Ag3AuO4 in P-1 by MACE-MPA-0 (machine-learned potential) -> ΔE_mix vs. C2/c AuO and C2/c AgO 4.125 meV/atom
MgHf2O5 in Cmc21 by HISS -> calculated width of the largest electronic gap close to E_F 7.251 eV, calculated energy of the lowest unoccupied state relative to the highest occupied state 7.251 eV
Hf3Sb in P1, Bi on the Sb site (Bi_Sb), 1 in 8 by optB88-vdW -> near-Fermi-level density of states (DOS, window half-width ≈ 0.4 eV) 0.657 states/eV per atom
Au2AgInSb in P3m1 by r2SCAN meta-GGA -> near-Fermi-level density of states (DOS, window half-width ≈ 0.4 eV) 0.364 states/eV per atom
FeMnGe in Pmmn by HSE06 hybrid DFT (remark: doubtful: it includes the strain energy of another functional's geometry) -> formation energy from the elements 0.0 eV/atom
Fe2Ir9Ni in P4/mmm, neutral Ni-on-Fe antisite, 48-atom cell by r2SCAN meta-GGA -> near-Fermi-level density of states (DOS, window half-width ≈ 0.4 eV) 1.026 states/eV per atom, spin polarization ratio near the Fermi energy 7.15 %, net spin magnetisation per cell 34.71 Bohr magnetons, largest single-site spin moment (m_max) 3.202 Bohr magnetons
Pt14RhW in P4/mmm by HISS -> near-Fermi-level density of states (DOS, window half-width ≈ 0.4 eV) 0.762 states/eV per atom
AlAcS3 in C2/m, Cl on the S site (Cl_S) (next to 2 Al), 1 in 18 by GGA-PBEsol -> energy of substitution 0.9 eV
AgAuSr(11-20) surface in P-6m2, 4.7 Å film by rMS-RPBEl (remark: doubtful: it includes the strain energy of another functional's geometry) -> surface energy σ 0.7 J/m2
BeP2 in P41212, (001) surface, 12.7 Å film by DFT-LDA -> electron affinity (EA) 4.4 eV
gamma-Ni by PBEsol+DMFT -> largest screened d-shell local moment in the paramagnetic phase 0.309 Bohr magnetons, maximum short-time (τ = 0) d-shell moment 1.038 Bohr magnetons, ratio of the quasiparticle effective mass to the band mass 2.203
Zn4Cd3Se7 in R3 by DD-r2SCANH -> calculated width of the largest electronic gap close to E_F 2.314 eV, calculated energy of the lowest unoccupied state relative to the highest occupied state 2.314 eV
RuPdGa2 in P4/mmm, (110) surface, 8.6 Å film by r2SCAN+SOC -> surface energy σ 1.4 J/m2
SnPbTe2 in R-3m by GGA-PBEsol -> atomic volume 32 A^3/atom
Ta3Nb3Pt2 in R32, (10-10) surface, 10.5 Å film by r2SCAN meta-GGA -> average distance from each atom to its closest neighbor 2.653 Å, film thickness (nucleus to nucleus) 9.152 Å, shortest interatomic distance 2.577 Å
CdO, (110) film, about 11 Å thick, with Zn for the outermost Cd by HSE06 hybrid DFT -> calculated minimum direct band gap 2.117 eV
L10 CoPt in P4/mmm by PBEsol+DMFT -> largest screened d-shell local moment in the paramagnetic phase 1.410 Bohr magnetons, maximum short-time (τ = 0) d-shell moment 1.849 Bohr magnetons
LuAlH6 in Fm-3m by HSE06 hybrid DFT -> formation energy from the elements -0.2 eV/atom
Ca5Si2Bi in Fmmm, neutral Ca antisite on the Bi site (Ca_Bi), 32-atom cell by r2SCAN meta-GGA -> mean outward displacement of first-shell atoms from the defect site 0.099 Å, largest host-atom relaxation distance 0.149 Å
SnAg2Au(100) surface in I-4m2, 8.6 Å film by r2SCAN meta-GGA -> calculated band gap E_g 0.0 eV
Sn2Zn2Rb3Cs in Pm, Ga on the Zn site (Ga_Zn), 1 in 8 by r2SCAN meta-GGA -> lattice constant a 6.777 Å, lattice parameter b 6.723 Å, cell length c 7.526 Å, average nearest-neighbor distance at the 2-coordinate dopant site 2.618 Å, change in cell volume per atom -0.324 %
Ru3Ca2O8(110) surface in C2/m, 14.9 Å film by MACE-MPA-0 (machine-learned potential) -> surface energy σ 0.9 J/m2
Cu4Nb4TaSi4 in I4/m, neutral Cu vacancy defect (Vac_Cu), 26-atom cell, from the pure elements by DFT-LDA (remark: doubtful: it includes the strain energy of another functional's geometry) -> E_f 1.6 eV
NiCoFeMn(11-20) surface in P3m1, 4.9 Å film by HSE06 hybrid DFT -> magnetic moment per atom 2.4 μ_B/atom
α-As2Te3, B on the Te site (B_Te) (site 3 of 3), 1 in 18 by HSE06+D3(BJ) (remark: doubtful: it includes the strain energy of another functional's geometry) -> energy of substitution 3.1 eV
ScAgGa in P-6m2, neutral H interstitial, 36-atom cell by r2SCAN+SOC -> near-Fermi-level density of states (DOS, window half-width ≈ 0.4 eV) 0.532 states/eV per atom
Cr4MnTi3 in Im-3m by r2SCAN meta-GGA -> near-Fermi-level density of states (DOS, window half-width ≈ 0.4 eV) 1.380 states/eV per atom
Ga2CuSc in Cmcm, Au on the Cu site (Au_Cu), 1 in 8 by GGA-PBEsol -> energy of substitution -0.4 eV
Mn2HfP2, (100) slab, about 8 Å thick (on the ordered crystal's own axes), with Re for the outermost Mn by PBEsol+DMFT -> largest screened d-shell local moment in the paramagnetic phase 0.227 Bohr magnetons, maximum short-time (τ = 0) d-shell moment 1.822 Bohr magnetons, ratio of the quasiparticle effective mass to the band mass 1.127
Ga2CuHf6 in P-62m, Ge on the Ga site (Ge_Ga), 1 in 6 by GGA-PBEsol (remark: doubtful) -> energy of substitution -0.6 eV
MnSc2MgO6(11-20) surface in R-3, 10.5 Å film by DFT-LDA -> electron affinity (EA) 4.7 eV
PtGe2(110) surface in Pnnm, 16.9 Å film by r2SCAN meta-GGA -> average distance from each atom to its closest neighbor 2.500 Å, film thickness (nucleus to nucleus) 15.25 Å, shortest interatomic distance 2.463 Å